We ran r2SCAN on HSE06 geometries on the Ga_{Al}–C_{N} complex in wurtzite aluminum nitride in P6₃mc (charge 0, spin 1/2, about C1 symmetry, nucleus: N with 4 Al at 1.89 to 1.92 Å, 3.01 Å from the atom with the most spin) and found that its ¹⁴N nuclear quadrupole coupling constant is 0.34 MHz and its local spin population from Voronoi analysis is 0.062 electrons.

When the v_{N}–In_{Ga} complex in wurtzite gallium(III) nitride in P6₃mc (charge 0, spin 1/2, about Cs symmetry, nucleus: N with 4 Ga at 1.94 to 1.95 Å, 5.05 Å from the atom with the most spin, mean of 2 alike) is calculated with r2SCAN on HSE06 geometries, the ¹⁴N nuclear quadrupole coupling constant is 0.19 MHz and the local spin population from Voronoi analysis is 0.044 electrons.

When the v_{B}–Be_{B} complex in h-boron nitride (at the measured lattice, charge -1, spin 1/2, about C1 symmetry, nucleus: N with 1 B at 1.44 Å, 1 N at 1.59 Å and 1 Be at 1.75 Å, 2.66 Å from the atom with the most spin) is calculated with r2SCAN on HSE06 geometries, the ¹⁴N nuclear quadrupole coupling constant is 6.97 MHz and the local spin population from Voronoi analysis is 0.042 electrons.